At the r²SCAN+rVV10 level, BiScTe3 (R3m) shows a vertical energy gap from the conduction band edge to the next band up of 0.54 eV, a minimum splitting between the top two valence bands near the VBM of 0.29 eV, a minimum eigenvalue of the hole effective-mass tensor of 0.37 m_0, a hole effective mass in the heaviest direction of 0.62 m_0, a depth of the highest opposite-spin valence state below the valence band maximum of 0.00 eV and a VB1–VB2 splitting at the VBM of 0.36 eV.